According to HSE06, BaBiO3 (Pm-3m) (at 4 GPa) has a calculated band gap of 0.00 eV.
According to HSE06, rhombohedral lithium azide (R-3m, No. 166) (+2.25% shear strain between [0001] and [1-100]) has a calculated band gap of 4.76 eV.
According to M06-SX, tetragonal MgIn2GeN4 (I-42m, No. 121) has a calculated band gap of 2.33 eV.
According to LDA, LiNbIrAl (P42/mmc) has a calculated band gap of 0.00 eV.
According to r²SCAN+D3(BJ), TiSn3SSe7 (P3m1) (at 4 GPa) (remark: doubtful: the gap is so narrow that the bands may be crossed or inverted) has a calculated band gap of 0.07 eV.
At the HISS level, rhombohedral VPt2S6 (R-3, No. 148) (spins alternating (10-11) planes) (remark: doubtful: the run may have ended in a false, metastable or unconverged electronic or spin state) shows a calculated band gap of 0.00 eV.
At the HISS level, hexagonal W3Se2Te4 (P-6m2, No. 187) shows a calculated band gap of 0.69 eV.
At the HSE06 level, hexagonal Ti3Co2Au3 (P-62m, No. 189) (at 8 GPa) shows a calculated band gap of 0.00 eV.